Calculated properties

Within r2SCAN, Ar trapped at a vacancy of Ti in TiSi2 (Fddd) (Ar next to 4 Ti and 10 Si, one Si atom moved from its own site to a site of Ti) is found to have a smallest ħω of the three localized Ar modes in a rigid host lattice of 23 meV, a ħω_2 of Ar in the frozen host (ω_1 ≤ ω_2 ≤ ω_3) of 26 meV and a ħω_max of the three Ar modes (fixed host) of 27 meV. Within r2SCAN, the V_Ti–Ar complex in titanium trialuminide (I4/mmm) (nearest neighbors of Ar: 12 Al) is found to have a smallest ħω of the three localized Ar modes in a rigid host lattice of 19 meV, a ħω_2 of Ar in the frozen host (ω_1 ≤ ω_2 ≤ ω_3) of 24 meV and a ħω_max of the three Ar modes (fixed host) of 24 meV.